Relaxed structures from a DFT study of CH3CHI adsorbed on Mo(110) precovered with 10.7 F per nm²

They can include metastable forms and reference structures, such as a clean host or a free molecule. Learned potentials proposed many of the starting structures, and made any amorphous part.

A slab (C2F12H4IMo64), relaxed in rev-vdW-DF2 with the first 32 atoms held:
83
Lattice="10.9074 0 0 -3.6358 10.2836 0 0 0 25" pbc="T T F"
Mo 0 0 6
Mo 2.727 0 6
Mo 5.454 0 6
Mo 8.181 0 6
Mo -0.909 2.571 6
Mo 1.818 2.571 6
Mo 4.545 2.571 6
Mo 7.272 2.571 6
Mo -1.818 5.142 6
Mo 0.909 5.142 6
Mo 3.636 5.142 6
Mo 6.363 5.142 6
Mo -2.727 7.713 6
Mo 0 7.713 6
Mo 2.727 7.713 6
Mo 5.454 7.713 6
Mo 0.909 1.285 8.226
Mo 3.636 1.285 8.226
Mo 6.363 1.285 8.226
Mo 9.089 1.285 8.226
Mo 0 3.856 8.226
Mo 2.727 3.856 8.226
Mo 5.454 3.856 8.226
Mo 8.181 3.856 8.226
Mo -0.909 6.427 8.226
Mo 1.818 6.427 8.226
Mo 4.545 6.427 8.226
Mo 7.272 6.427 8.226
Mo -1.818 8.998 8.226
Mo 0.909 8.998 8.226
Mo 3.636 8.998 8.226
Mo 6.363 8.998 8.226
Mo 1.836 2.606 10.426
Mo 4.582 2.567 10.414
Mo 2.727 7.724 10.44
Mo 5.433 7.684 10.399
Mo 8.168 7.702 10.441
Mo -0.001 0.004 10.454
Mo 7.281 2.542 10.465
Mo -0.883 2.553 10.473
Mo -1.788 5.138 10.466
Mo 3.647 5.139 10.477
Mo 6.352 5.139 10.459
Mo 0.911 5.159 10.51
Mo -0.008 7.724 10.454
Mo -0.894 10.277 10.511
Mo 1.827 10.266 10.511
Mo 4.554 10.274 10.509
Mo 8.239 3.823 12.477
Mo 3.622 1.344 12.59
Mo 0.925 1.353 12.637
Mo 2.856 3.729 12.578
Mo -1.03 6.4 12.594
Mo 1.814 6.517 12.618
Mo 6.401 8.827 12.578
Mo -1.883 8.975 12.616
Mo 6.405 1.424 12.686
Mo 5.479 3.83 12.704
Mo 7.311 6.349 12.685
Mo 4.555 6.449 12.664
Mo 0.928 8.866 12.731
Mo 3.61 8.902 12.693
Mo 9.299 1.281 12.782
Mo 0.062 3.734 12.832
F 7.669 0.385 14.039
F 4.88 0.469 13.988
F 0.361 5.801 14.041
C 7.225 10.112 14.048
F 5.803 5.539 14.128
F 3.13 5.899 14.128
F 4.962 8.15 14.154
F -0.543 8.782 14.247
H -2.547 10.208 14.198
F 2.378 1.355 14.277
F 1.652 3.735 14.266
F 8.599 6.415 14.328
F 2.293 8.527 14.324
F 6.055 2.732 14.36
I 9.246 3.179 15.02
C 6.802 9.974 15.517
H 5.713 9.973 15.64
H 7.192 9.029 15.931
H -0.047 0.514 16.114

A slab (C2F12H4IMo64), relaxed in rev-vdW-DF2 with the first 32 atoms held:
83
Lattice="10.9074 0 0 -3.6358 10.2836 0 0 0 25" pbc="T T F"
Mo 0 0 6
Mo 2.727 0 6
Mo 5.454 0 6
Mo 8.181 0 6
Mo -0.909 2.571 6
Mo 1.818 2.571 6
Mo 4.545 2.571 6
Mo 7.272 2.571 6
Mo -1.818 5.142 6
Mo 0.909 5.142 6
Mo 3.636 5.142 6
Mo 6.363 5.142 6
Mo -2.727 7.713 6
Mo 0 7.713 6
Mo 2.727 7.713 6
Mo 5.454 7.713 6
Mo 0.909 1.285 8.226
Mo 3.636 1.285 8.226
Mo 6.363 1.285 8.226
Mo 9.089 1.285 8.226
Mo 0 3.856 8.226
Mo 2.727 3.856 8.226
Mo 5.454 3.856 8.226
Mo 8.181 3.856 8.226
Mo -0.909 6.427 8.226
Mo 1.818 6.427 8.226
Mo 4.545 6.427 8.226
Mo 7.272 6.427 8.226
Mo -1.818 8.998 8.226
Mo 0.909 8.998 8.226
Mo 3.636 8.998 8.226
Mo 6.363 8.998 8.226
Mo 5.448 0.001 10.435
Mo 4.526 2.572 10.441
Mo 3.617 5.139 10.444
Mo -2.717 7.704 10.397
Mo 2.709 7.71 10.416
Mo 1.85 2.552 10.466
Mo 7.28 2.555 10.497
Mo 9.987 2.568 10.452
Mo 0.923 5.134 10.496
Mo 6.389 5.12 10.486
Mo 9.085 5.12 10.46
Mo 0.015 7.697 10.548
Mo 5.464 7.699 10.455
Mo -3.625 10.278 10.463
Mo -0.878 10.268 10.528
Mo 4.535 10.28 10.468
Mo 0.854 1.282 12.61
Mo 6.368 1.377 12.589
Mo 0.049 3.78 12.587
Mo 5.461 3.878 12.557
Mo 7.34 6.344 12.627
Mo -0.98 6.455 12.593
Mo 4.489 6.525 12.553
Mo 6.526 8.836 12.585
Mo 3.647 9.061 12.586
Mo 9.239 1.248 12.71
Mo 3.774 1.314 12.748
Mo 2.798 3.808 12.735
Mo -1.936 8.895 12.689
Mo 1.14 9.011 12.73
Mo 8.353 3.79 12.846
Mo 1.976 6.429 12.766
F 2.135 0.263 13.994
F 0.243 5.484 13.987
F 5.601 5.528 14.015
F 7.565 0.421 14.057
F 6.55 2.96 14.121
F 4.889 8.196 14.069
F 4.585 0.094 14.304
F 2.701 5.152 14.323
F 8.116 5.382 14.321
F 1.631 7.74 14.347
F -1.085 7.852 14.251
F 3.341 2.584 14.364
C 10.382 1.071 14.611
H 0.524 1.421 14.756
H 7.033 9.348 15.321
I 9.524 3.027 15.391
C 6.5 10.264 15.643
H 5.436 10.019 15.749
H 10.544 0.248 16.629

A slab (C2F12H4IMo64), relaxed in rev-vdW-DF2 with the first 32 atoms held:
83
Lattice="10.9074 0 0 -3.6358 10.2836 0 0 0 25" pbc="T T F"
Mo 0 0 6
Mo 2.727 0 6
Mo 5.454 0 6
Mo 8.181 0 6
Mo -0.909 2.571 6
Mo 1.818 2.571 6
Mo 4.545 2.571 6
Mo 7.272 2.571 6
Mo -1.818 5.142 6
Mo 0.909 5.142 6
Mo 3.636 5.142 6
Mo 6.363 5.142 6
Mo -2.727 7.713 6
Mo 0 7.713 6
Mo 2.727 7.713 6
Mo 5.454 7.713 6
Mo 0.909 1.285 8.226
Mo 3.636 1.285 8.226
Mo 6.363 1.285 8.226
Mo 9.089 1.285 8.226
Mo 0 3.856 8.226
Mo 2.727 3.856 8.226
Mo 5.454 3.856 8.226
Mo 8.181 3.856 8.226
Mo -0.909 6.427 8.226
Mo 1.818 6.427 8.226
Mo 4.545 6.427 8.226
Mo 7.272 6.427 8.226
Mo -1.818 8.998 8.226
Mo 0.909 8.998 8.226
Mo 3.636 8.998 8.226
Mo 6.363 8.998 8.226
Mo 1.841 2.615 10.449
Mo 5.442 7.671 10.409
Mo 1.838 10.277 10.445
Mo 7.262 10.276 10.436
Mo 2.727 0.001 10.47
Mo 7.272 2.544 10.461
Mo 10.005 2.543 10.455
Mo 4.543 2.582 10.513
Mo -1.782 5.138 10.463
Mo 0.919 5.142 10.48
Mo 3.661 5.131 10.451
Mo 6.36 5.133 10.468
Mo -2.719 7.696 10.452
Mo 0.011 7.719 10.499
Mo 2.721 7.718 10.451
Mo 4.553 10.267 10.499
Mo 3.646 1.215 12.538
Mo 8.222 3.828 12.451
Mo 0.9 1.33 12.585
Mo -0.998 6.374 12.635
Mo 1.955 6.37 12.646
Mo 4.597 6.481 12.567
Mo 6.456 8.857 12.581
Mo -1.875 8.998 12.624
Mo 3.673 8.968 12.632
Mo 0.919 9.053 12.642
Mo 6.427 1.401 12.708
Mo 7.363 6.365 12.69
Mo 9.289 1.245 12.815
Mo 0.054 3.714 12.783
Mo 5.446 3.776 12.799
Mo 2.717 4.044 12.772
F 7.646 0.334 14.097
F 4.912 0.443 14.073
F 2.416 1.657 14.14
F 5.847 5.643 14.088
F 0.463 6.234 14.129
F 4.922 8.116 14.106
F 2.184 8.18 14.097
C 7.218 10.163 14.09
H 1.073 0.07 14.226
F -0.552 8.763 14.214
F 4.023 3.837 14.334
F 6.241 2.653 14.371
F 1.389 3.938 14.371
F 8.628 6.378 14.356
I 9.249 3.181 14.981
C 6.8 9.953 15.549
H 5.715 9.837 15.659
H 7.284 9.048 15.953
H -0.147 0.522 16.168

A slab (F12Mo64), relaxed in rev-vdW-DF2 with the first 32 atoms held:
76
Lattice="10.9074 0 0 -3.6358 10.2836 0 0 0 25" pbc="T T F"
Mo 0 0 6
Mo 2.727 0 6
Mo 5.454 0 6
Mo 8.181 0 6
Mo -0.909 2.571 6
Mo 1.818 2.571 6
Mo 4.545 2.571 6
Mo 7.272 2.571 6
Mo -1.818 5.142 6
Mo 0.909 5.142 6
Mo 3.636 5.142 6
Mo 6.363 5.142 6
Mo -2.727 7.713 6
Mo 0 7.713 6
Mo 2.727 7.713 6
Mo 5.454 7.713 6
Mo 0.909 1.285 8.226
Mo 3.636 1.285 8.226
Mo 6.363 1.285 8.226
Mo 9.089 1.285 8.226
Mo 0 3.856 8.226
Mo 2.727 3.856 8.226
Mo 5.454 3.856 8.226
Mo 8.181 3.856 8.226
Mo -0.909 6.427 8.226
Mo 1.818 6.427 8.226
Mo 4.545 6.427 8.226
Mo 7.272 6.427 8.226
Mo -1.818 8.998 8.226
Mo 0.909 8.998 8.226
Mo 3.636 8.998 8.226
Mo 6.363 8.998 8.226
Mo -0.902 2.559 10.403
Mo 4.526 2.572 10.446
Mo 3.619 5.141 10.439
Mo -2.714 7.702 10.417
Mo 2.71 7.714 10.42
Mo 1.807 10.279 10.432
Mo 1.849 2.548 10.492
Mo 7.271 2.556 10.48
Mo 0.926 5.142 10.502
Mo 6.379 5.13 10.489
Mo 9.09 5.107 10.454
Mo 5.466 7.702 10.462
Mo -3.615 10.269 10.456
Mo -0.874 10.262 10.543
Mo 4.538 10.28 10.468
Mo 0.01 7.697 10.567
Mo 0.794 1.331 12.604
Mo 9.221 1.262 12.609
Mo 6.345 1.37 12.601
Mo 0.036 3.798 12.611
Mo 5.456 3.918 12.563
Mo 7.351 6.336 12.645
Mo -1.006 6.46 12.642
Mo 4.483 6.526 12.566
Mo 6.511 8.838 12.599
Mo 3.633 9.095 12.596
Mo 2.806 3.816 12.743
Mo 8.368 3.755 12.68
Mo -1.949 8.94 12.707
Mo 3.785 1.298 12.764
Mo 1.993 6.422 12.762
Mo 1.125 9.029 12.751
F 7.667 0.491 14.041
F 6.662 2.979 14.05
F 5.654 5.573 14.029
F 1.873 0.327 14.073
F 0.101 5.339 14.06
F 4.92 8.245 14.064
F 8.229 5.201 14.238
F -1.056 7.874 14.242
F 4.382 0.003 14.345
F 2.62 5.13 14.336
F 1.586 7.699 14.335
F 3.349 2.575 14.351
